Computed values

[PBE+D3(BJ)] ordered WS0.5Se1.5 (P-3m1): formation energy = -0.64 eV/atom
[PBE+U] magnesium cobalt fluoride (MgCoF5) (C2/c): formation energy = -2.88 eV/atom
[r2SCAN meta-GGA] Al3B3N5P (Amm2): formation energy = -0.43 eV/atom
[optB88-vdW] gallium aluminum sulfide (GaAlS3) (Imma): formation energy = -0.88 eV/atom
[r2SCAN meta-GGA] perovskite BaZrS3: formation energy = -2.17 eV/atom
[DFT-LDA] Y4S3Te3 (R3m) (remark: doubtful: it includes the strain energy of another functional's geometry): formation energy = -1.80 eV/atom
[DFT (PBEsol)] In4Al2N3P3 (Cm) (remark: doubtful: it includes the strain energy of another functional's geometry): formation energy = -0.19 eV/atom
[DFT-LDA] ordered In0.5Al0.5P0.5Sb0.5 (P3m1): formation energy = -0.20 eV/atom
[SevenNet-0 (machine-learned potential)] cadmium manganese telluride (CdMn3Te4) (P-3m1) (remark: not the ground state): formation energy = -0.14 eV/atom
[DFT (PBE)] TaCu (P4/mmm): formation energy = 0.13 eV/atom
[r2SCAN meta-GGA] ScAsO4 (I41/a) (remark: doubtful: it includes the strain energy of another functional's geometry): formation energy = -2.50 eV/atom
[DFT-LDA] GeSb2Te4 (R3m): formation energy = -0.10 eV/atom; vs experiment: GeSb2Te4 (phase not stated): formation enthalpy = -92 kJ/mol
[r2SCAN meta-GGA] ordered Ba0.5Sr0.5O2 (I422): formation energy = -1.88 eV/atom
[DFT (PBEsol)] TaWCN (P3m1): formation energy = -0.51 eV/atom
[optB88-vdW] NbTi3C2Si2 (Pmm2): formation energy = -0.33 eV/atom
[MS2] palladium cobalt boride (PdCoB2) (Pmn21) (remark: doubtful: it includes the strain energy of another functional's geometry): formation energy = -0.12 eV/atom